Computed values

Zn₂CdHgS₃Se in Pm, #6, -2.4% (001) biaxial strain | PBEsol (remark: without LO-TO splitting) | highest optical phonon frequency at Γ: 327 1/cm
CsTiO₆Cl in P312, #149, -1.2% (0001) biaxial strain | r²SCAN-L | strain energy: 3.703 meV/atom | half-trace of the in-plane stress tensor (compression negative): -2.842 GPa
PbHg₂ZnTe₄ in Pmm2, #25 | r2SCAN | formation energy per atom: -0.28 eV/atom
anti-CdI2-type dititanium oxide | PBEsol+SOC | electronic DOS in a window of about ±0.2 eV centered on the Fermi energy: 0.353 states/eV per atom | avg. Fermi velocity vF: 3.858 10⁵ m/s
CdMnTe2 in Pmm2 | r2SCAN (remark: not the ground state) | density: 5.211 g/cm^3 | ⟨dNN⟩: 2.781 Å | lattice parameter a: 4.576 Å | lattice parameter b: 4.576 Å | unit cell dimension c: 19.29 Å | average of the 4 shortest interatomic distances from the Mn site: 2.757 Å
PdSnBi₂ in Cmmm, #65, same cell size and shape as PdSnSb₂ | HSE06 (remark: doubtful) | avg. Fermi velocity vF: 8.979 10⁵ m/s
InAlN₂ in P4̄m2, #115, at 6 gigapascals | PBEsol (remark: doubtful) | static relative permittivity: 10.4
RbLiGeF6 in P312 | r2SCAN | formation energy per atom: -2.97 eV/atom
CsBe₄P₂As in P4/mmm, #123 | r2SCAN | volume per atom: 17.8 Å3/atom
TiMo₂ in Cmmm, #65, same cell size and shape as TiNb₂ | r2SCAN | electronic DOS in a window of about ±0.2 eV centered on the Fermi energy: 1.264 states/eV per atom
Sn3Ge2Te10 in P-3m1 | rVV10 | lowest zone-center optical phonon frequency (negative if imaginary): -30.46 1/cm
fluorite-type PtSn₂, +2.4% (110) biaxial strain | HSE06 | electronic DOS in a window of about ±0.2 eV centered on the Fermi energy: 0.295 states/eV per atom | avg. Fermi velocity vF: 10.10 10⁵ m/s | strain energy: 12.22 meV/atom | half-trace of the in-plane stress tensor (compression negative): 3.683 GPa
Mg₂Pb₄TeSSe₄ in C2/m, #12 | PET-MAD-S 1.6 (machine-learned potential) | compression modulus: 52 GPa
Sc₃Sn in P6₃/mmc, #194 | PET-OMat-S (machine-learned potential) | formation energy per atom: -0.45 eV/atom
Ti₂V₂C₃ in I4/mmm, #139 | vdW-DF-cx | electronic DOS in a window of about ±0.2 eV centered on the Fermi energy: 0.641 states/eV per atom
AgCu₂AlS₄ in I4̄2m, #121 | LDA (remark: doubtful: it includes the strain energy of another functional's geometry) | formation energy per atom: -0.57 eV/atom